Computed values

- GaPt6Mg (P4/mmm), Zn substituting for Pt (next to 4 Mg and 8 Pt), 1 in 24: rev-vdW-DF2 D(E) averaged from about 0.4 eV below to about 0.4 eV above EF 0.630 states/eV per atom
- CrNb2 (I4/mmm), neutral Nb monovacancy, 27-atom cell: MVS D(E) averaged from about 0.4 eV below to about 0.4 eV above EF 1.169 states/eV per atom
- ordered Ba0.5Sr0.5Ge (Pmc2_1): r²SCAN D(E) averaged from about 0.4 eV below to about 0.4 eV above EF 0.375 states/eV per atom
- Sn3ZnZr5 (P6_3/mcm): BEEF-vdW D(E) averaged from about 0.4 eV below to about 0.4 eV above EF 0.742 states/eV per atom
- Sc4Rh2CoZn (R-3m), La substituting for Sc (next to 1 Co, 4 Rh, 6 Sc and 3 Zn), 1 in 16: HISS D(E) averaged from about 0.4 eV below to about 0.4 eV above EF 0.377 states/eV per atom
- La8Si5As (I-4), neutral interstitial B, 28-atom cell: r2SCAN+SOC D(E) averaged from about 0.4 eV below to about 0.4 eV above EF 0.564 states/eV per atom
- TiTa2Ge6 (C222): v2-sregTM D(E) averaged from about 0.4 eV below to about 0.4 eV above EF 0.304 states/eV per atom
- Pt8CaSrB2 (P-31m): GGA-PBEsol D(E) averaged from about 0.4 eV below to about 0.4 eV above EF 0.509 states/eV per atom